the gas-phase reaction Hf(CF3)(NMe2)3 → Hf(CF3)(NMe2)2 + NMe2 was studied in a collision-limit estimate on ωB97M(2)//PBE0-D3(BJ) (remark: not checked against measurements; a species has a lower, rearranged form), where its common logarithm of an upper bound on the high-pressure-limit rate constant in s⁻¹ at 200 °C equals -26.4, its common logarithm of an upper bound on the high-pressure-limit rate constant in s⁻¹ at 300 °C equals -18.3 and its common logarithm of an upper bound on the high-pressure-limit rate constant in s⁻¹ at 400 °C equals -12.5.
Within a collision-limit estimate on r2SCAN-D4//PBE0-D3(BJ), the gas-phase reaction Ge(CH2SiMe3)Cl3 → GeCl3 + CH2SiMe3 (remark: not checked against measurements) is found to have a common logarithm of an upper bound on the high-pressure-limit rate constant in s⁻¹ at 200 °C of -13.0, a common logarithm of an upper bound on the high-pressure-limit rate constant in s⁻¹ at 300 °C of -7.2 and a common logarithm of an upper bound on the high-pressure-limit rate constant in s⁻¹ at 400 °C of -3.0.
Within a collision-limit estimate on CCSD(T)//PBE0-D3(BJ), the gas-phase reaction Si(CH2SiMe3)(OMe)3 → Si(OMe)3 + CH2SiMe3 (remark: not checked against measurements) is found to have a common logarithm of an upper bound on the high-pressure-limit rate constant in s⁻¹ at 200 °C of -24.6, a common logarithm of an upper bound on the high-pressure-limit rate constant in s⁻¹ at 300 °C of -16.7 and a common logarithm of an upper bound on the high-pressure-limit rate constant in s⁻¹ at 400 °C of -11.1.
Within a collision-limit estimate on PBE0-D3(BJ), the gas-phase reaction Hf(NHMe)4 → Hf(NHMe)3 + NHMe (remark: not checked against measurements) is found to have a common logarithm of an upper bound on the high-pressure-limit rate constant in s⁻¹ at 200 °C of -23.8, a common logarithm of an upper bound on the high-pressure-limit rate constant in s⁻¹ at 300 °C of -16.4 and a common logarithm of an upper bound on the high-pressure-limit rate constant in s⁻¹ at 400 °C of -11.1.